Calculated properties

## PtSTe/PtTe2 van der Waals heterostructure
r²SCAN+rVV10 results
binding energy per unit area: 14.8 meV/Å^2
vdW gap width: 3.76 Å
interfacial dipole: -0.118 eV

## β-Al0.5In0.25Ga1.25O3/β-Al1.5Ga0.5O3 on β-Al0.5Ga1.5O3(010)
a dielectric-dependent hybrid + spin-orbit coupling results
conduction band offset Ec(β-Al1.5Ga0.5O3) − Ec(β-Al0.5In0.25Ga1.25O3): 1.31 eV
calculated energy gap of β-Al0.5In0.25Ga1.25O3: 5.21 eV
calculated energy gap of β-Al1.5Ga0.5O3: 6.78 eV

## cubic HfRu (110)/zinc-blende AlSb (110)
r²SCAN+rVV10 with HSE06 band edges results
remark: this method failed a lab check: a barrier's change between two metals on one substrate
Ec − EF at the interface: 0.885 eV
EF − Ev at the interface: 0.669 eV

## MoTeS/BiOI van der Waals heterostructure
r²SCAN+rVV10 results
binding energy per unit area: 14.2 meV/Å^2
vdW gap width: 3.54 Å
interfacial dipole: 0.108 eV

## tetragonal MgAs4 (100)/monoclinic Y2MoO6 (010)
r²SCAN+rVV10 results
W_sep: 0.716 J m-2
shortest distance across the interface: 1.93 Å
interfacial dipole: -0.153 eV

## tetragonal KAlF4 (001)/cubic SrO (100)
r²SCAN+rVV10 results
W_sep: 0.489 J m-2
shortest distance across the interface: 2.54 Å
interfacial dipole: -1.31 eV

## Ru(0001) on TiO2(101) (rutile structure)
r²SCAN+rVV10 results
remark: this method failed a lab check: a work of adhesion's change between two substrates
W_sep: 1.74 J m-2
adhesion work (no more than twice the surface energy of the metal): 1.74 J m-2
equilibrium wetting angle θeq: 118 degrees

## rhombohedral MnTiO3 (0001)/hexagonal BaAgP (0001)
r²SCAN+rVV10 results
W_sep: 1.09 J m-2
shortest distance across the interface: 2.53 Å
interfacial dipole: 1.16 eV

## β-YSF (10-10)/cubic BaSnO3 (100)
r²SCAN+rVV10 results
W_sep: 0.725 J m-2
shortest distance across the interface: 2.19 Å
interfacial dipole: -0.190 eV

## Mo0.25W0.75Se2/WSTe van der Waals heterostructure
r²SCAN+rVV10 with HSE06 band edges results
remark: this method failed a lab check: barrier for holes
valence band offset Ev(WSTe) − Ev(Mo0.25W0.75Se2): 0.652 eV

## amorphous Ta0.6Zn0.4O1.9/GaN interface
r²SCAN with hybrid band edges results
remark: a learned potential made the glass; this method failed a lab check: barrier for electrons
CBO (Ta0.6Zn0.4O1.9 relative to GaN): 1.39 eV

## monoclinic As3CuGe2 [No. 9]
r²SCAN+rVV10 results
mean atomic volume: 21.7 Å³/atom